DFT results

Calculations on TiAu2Al (P63/mmc) with PBEsol (remark: without LO-TO splitting) yield a highest Γ-point phonon frequency of 310 cm⁻¹. Calculations on Ca2PdAu (Fm-3m) (+1% (110) biaxial strain, out-of-plane dimension fixed) with SOGGA (remark: without LO-TO splitting) yield a highest Γ-point phonon frequency of 216 cm⁻¹. Calculations on Hf2ZrAl3 (Cmmm) with r²SCAN (remark: without LO-TO splitting) yield a highest Γ-point phonon frequency of 306 cm⁻¹. With r²SCAN, we obtain for SrNa2SiTe4 (I-42m) (remark: without LO-TO splitting) a highest Γ-point phonon frequency of 346 cm⁻¹. With PET-OMAD-S (machine-learned potential), we obtain for SrTiPt2Ga (I-4m2) (remark: without LO-TO splitting) a highest Γ-point phonon frequency of 247 cm⁻¹. Calculations on Hf3ZrO2S2 (P3m1) with MACE-MPA-0 (machine-learned potential) (remark: without LO-TO splitting) yield a highest Γ-point phonon frequency of 359 cm⁻¹. With HSE06, we obtain for ω-elemental iron (remark: without LO-TO splitting) a highest Γ-point phonon frequency of 242 cm⁻¹. With r²SCAN, we obtain for SrCaYAgSe4 (P2/m) ((001) plane strained biaxially by +1.6%) (remark: without LO-TO splitting) a highest Γ-point phonon frequency of 221 cm⁻¹. With HISS, we obtain for TaNbRu4Pt2 (I4/mmm) (remark: without LO-TO splitting) a highest Γ-point phonon frequency of 262 cm⁻¹. Calculations on ScGaN2 (P2/m) ((100) plane strained biaxially by +1.2%) with PET-OMAD-S (machine-learned potential) (remark: without LO-TO splitting) yield a highest Γ-point phonon frequency of 692 cm⁻¹. With HSE06, we obtain for TaPt5 (C2/m) (remark: without LO-TO splitting) a highest Γ-point phonon frequency of 180 cm⁻¹. Calculations on SrBi2S4 (R-3m) with rVV10 (remark: without LO-TO splitting) yield a highest Γ-point phonon frequency of 255 cm⁻¹. With r²SCAN, we obtain for InGa2P2Sb (Imm2) (remark: without LO-TO splitting) a highest Γ-point phonon frequency of 336 cm⁻¹. With HSE06, we obtain for MgSc3N (Pm-3m) (remark: without LO-TO splitting) a highest Γ-point phonon frequency of 392 cm⁻¹. Calculations on MnFe2Pd3 (P4/mmm) with PBEsol (remark: not the ground state; without LO-TO splitting) yield a highest Γ-point phonon frequency of 250 cm⁻¹. With PET-OMAD-S (machine-learned potential), we obtain for Zr3B4 (Immm) (remark: without LO-TO splitting) a highest Γ-point phonon frequency of 675 cm⁻¹. With PET-OMat-S (machine-learned potential), we obtain for MnPd2Pb (Fm-3m) ((001) plane strained biaxially by +1.2%) (remark: without LO-TO splitting) a highest Γ-point phonon frequency of 149 cm⁻¹. Calculations on Sr2AlAsO6 (Fm-3m) (uniaxially strained by +2% along [111], zero transverse strain) with r2SCAN+D3(BJ)-ATM (remark: without LO-TO splitting) yield a highest Γ-point phonon frequency of 782 cm⁻¹. Calculations on HfTiWSn (P4mm) with HSE06 (remark: without LO-TO splitting) yield a highest Γ-point phonon frequency of 275 cm⁻¹. With MACE-MPA-0 (machine-learned potential), we obtain for Sn2InN (R3m) (remark: without LO-TO splitting) a highest Γ-point phonon frequency of 427 cm⁻¹. Calculations on L12 Pt3Ag (Pm-3m) with SG4 (remark: without LO-TO splitting) yield a highest Γ-point phonon frequency of 208 cm⁻¹. With PBEsol, we obtain for NaHgSbS4 (I-4) (remark: without LO-TO splitting) a highest Γ-point phonon frequency of 366 cm⁻¹. Calculations on LaScO3 (lanthanum scandium oxide) (R-3) with PBEsol (remark: without LO-TO splitting) yield a highest Γ-point phonon frequency of 586 cm⁻¹. Calculations on WSeCl4 (P-1) (same cell size and shape as WSCl4) with PET-OMAD-S+D3(BJ) (machine-learned potential) (remark: without LO-TO splitting) yield a highest Γ-point phonon frequency of 388 cm⁻¹.